First-principles data

r2SCAN+rVV10 run on methylated a-SiO2 representing SiOCH, with surface densities of 2.8 nm⁻² for Si-CH3 and 1.4 nm⁻² for OH, reaction [C5H7O2]* + MoO2Cl2 → Cl* + [C5H7O2]MoO2Cl* at a full inhibitor layer of acetylacetone (enol) (bound by Hacac + OH* → C5H7O2* + H2O; 0.7 per nm²), 1.45 nm² cell (remark: not checked against measurements; from a constrained structure, not a true saddle; one patch of a glass that a learned potential made; the slab may have a lower form) finished: transition-state energy (relative to the separated reactants) = 1.52 eV, activation barrier (from the adsorbed state) = 1.99 eV
r2SCAN+rVV10 run on bare ruthenium(0001), reaction [C5H9O2]* + Hf(NMe2)4 → NMe2* + [C5H9O2]Hf(NMe2)3* (Hf(NMe2)4 = tetrakis(dimethylamido)hafnium) at a full inhibitor layer of pivalic acid (bound by tBuCOOH → C5H9O2* + ½ H2; 3.8 per nm²), less one molecule per cell,, 1.57 nm² cell (remark: not checked against measurements) finished: transition-state energy (relative to the separated reactants) = 0.70 eV, activation barrier (from the adsorbed state) = 1.89 eV
HSE06-D3(BJ)//r2SCAN+rVV10 run on a-Si3N4 with an areal density of 4.3 per nm² for NH2 and 4.3 per nm² for NH, reaction [C4H10N]H* + HfCp(NMe2)3 → [C4H10N]Hf(C5H5)(NMe2)2* + HNMe2 (HfCp(NMe2)3 = (cyclopentadienyl)tris(dimethylamido)hafnium) at a full inhibitor layer of butylamine (bound by BuNH2 → C4H11N*; 1.7 per nm²), less one molecule per cell,, 1.16 nm² cell (remark: not checked against measurements; its edge-sharing tetrahedra may be unusually reactive; one patch of a glass that a learned potential made; the slab has a lower form) finished: transition-state energy (relative to the separated reactants) = -0.53 eV, activation barrier (from the adsorbed state) = 0.74 eV, reaction energy (from the separated reactants to the adsorbed products) = -0.84 eV, reaction energy (from the separated reactants to the separated products) = -0.96 eV
optB88-vdW//r2SCAN+rVV10 run on bare tungsten(110), reaction [S]* + Zr(NMe2)4 → NMe2* + [S]Zr(NMe2)3* (Zr(NMe2)4 = tetrakis(dimethylamido)zirconium) at a full inhibitor layer of butanethiol (bound by BuSH → C4H9* + S* + ½ H2; 2.7 per nm²), 1.48 nm² cell (remark: not checked against measurements; from a constrained structure, not a true saddle) finished: transition-state energy (relative to the separated reactants) = -0.07 eV, activation barrier (from the adsorbed state) = 0.90 eV